| formula | symmetry | system | functional | remark | result | lab value |
|---|---|---|---|---|---|---|
| SrCaZr2O6 | P4/mmm | - | MACE-MPA-0 (machine-learned potential) | - | volume 14.6 Å³/atom | - |
| AuAg | P-6m2 | - | MS2 | - | E_form -0.04 eV/atom | Ag0.5Au0.5 (alloy, Fm-3m): formation enthalpy -0.95 kcal/mol (solid solution) |
| rhombohedral In3GaS6 | R3, rhombohedral | uniaxial [11-20] strain of +1.5% | PET-OMAD-S+D3(BJ) (machine-learned potential) | - | strain energy 1.250 meV atom⁻¹; applied uniaxial stress (σ > 0 for tension) 1.310 GPa | - |
| monoclinic CoNi3Ge2Si2 | Pm, monoclinic | - | SevenNet-0 (machine-learned potential) | - | Hill-averaged shear modulus GH 35.00 GPa; VRH Young's modulus 97.67 GPa | - |
| tetragonal KAg2NbS4 | I-42m, tetragonal | - | GGA-PBE | - | volume 26.0 Å³/atom | - |
| cubic Y4MgZnS8 | F-43m, cubic | +1.5% [111] uniaxial strain, lateral dimensions fixed | HSE06@PBE | - | calculated band gap 2.18 eV | - |
| trigonal Ga2BAl3N6 | P31m, trigonal | biaxially strained by +1% in the (0001) plane | PET-OMAD-S (machine-learned potential) | - | strain energy 2.977 meV atom⁻¹; mean in-plane normal stress in the tension-positive convention 4.721 GPa | - |
| PbReS2Se2 | P3m1 | - | rev-vdW-DF2 | - | volume 22.7 Å³/atom | - |
| SnGeSeTe | - | nanosheet, uniaxially strained by -1.6% along a shortest lattice vector | rev-vdW-DF2 | - | lateral strain ε_lat (in-plane) 1.638 % | - |
| B2 PtAl | - | biaxially strained by -0.75% in the (001) plane | PET-OMAD-S (machine-learned potential) | without LO-TO splitting | top zone-centre optical mode 229 cm^-1 | - |
| orthorhombic Mo3ReS8 | Imm2, orthorhombic | - | rev-vdW-DF2 | - | E_form -0.90 eV/atom | - |
| trigonal Ga2NP | P3m1, trigonal | using the Al2NP cell parameters | PET-MAD-S 1.6 (machine-learned potential) | - | frequency of the lowest Γ-point optical mode (negative values denote imaginary frequencies) 102.6 cm^-1 | - |
| monoclinic GaAl5P3As3 | Cm, monoclinic | - | GFN1-xTB (tight binding) | without LO-TO splitting | top zone-centre optical mode 410 cm^-1 | - |
| tetragonal MnFeNi6 | P4/mmm, tetragonal | - | SevenNet-l3i5 (machine-learned potential) | without LO-TO splitting | top zone-centre optical mode 282 cm^-1 | - |
| MoOS | F-43m | - | LDA | - | highest spin magnetic moment among all atomic sites 1.615 μB | - |
| orthorhombic Na2CrP2O8 | Pba2, orthorhombic | - | r²SCAN | - | net magnetization 0.15 μ_B/atom | - |